First-principles data

Within r2SCAN, orthorhombic LaScSe3 (Pnma, #62) is found to have an energy of formation of -2.2 eV/atom.

Within PBEsol, rhombohedral KBaSc(BO3)2 (R3m, #160) is found to have a volume of 12 Å³/atom.

A (101) slab of tetragonal NaPtAs (I41md, #109) was studied in r2SCAN, where its surface energy equals 0.6 J/m2.

NiSi2 on Si, type A, doped to 3 × 10²⁰ cm⁻³ was studied in r2SCAN, where its electron barrier equals 0.511 eV, its Fermi level's depth in the slab's own bands equals 0.00 eV and its log10 of the p-type contact resistivity equals -8.90 Ω cm².

tetragonal La3BiO4I4 (P4mm, #99) was studied in r2SCAN, where its density equals 6.10 g/cm³, its energy above competing phases equals 6 meV/atom and its cohesive energy equals 5.09 eV/atom.

BaSnAs2O6 (R-3m) was studied in r2SCAN, where its net moment equals 0.0 μB/atom.

Within RPBE, the (20-1) surface of Sm2Mo2C3 (C2/m) is found to have a barrier to splitting gaseous N2 in RPBE of 0.97 eV, a barrier to splitting adsorbed N2 in RPBE of 1.34 eV, a transition-state energy for splitting N2 in RPBE of 0.97 eV, an adsorption energy of whole N2 in RPBE of -0.37 eV and an energy of N2's fragments side by side in RPBE of -0.82 eV.

tetragonal ThRh2Ge2 (I4/mmm, #139) was studied in r2SCAN+rVV10, where its density equals 10.80 g/cm³, its energy above competing phases equals 21 meV/atom, its cohesive energy equals 6.17 eV/atom and its states at Fermi level equals 0.62 per eV per atom.

Within PBE bands matched to HSE06, with golden-rule ionisation and PBE phonon scattering in an energy-diffusion equation, 0.5 µm of InP, doped to 1e16 cm⁻³ is found to have a field at which holes ionise 10⁴ times per cm of 0.392 MV/cm.

hexagonal TmPt2Sn (P63/mmc, #194) was studied in r2SCAN, where its energy of formation equals -1.1 eV/atom.

Within HSE06, Ag3RhCl6 (R-3) is found to have a calculated band gap of 2.7 eV.

A (110) slab of L12 Hf3Al (differently terminated) was studied in PBE, where its surface energy equals 2.0 J/m2.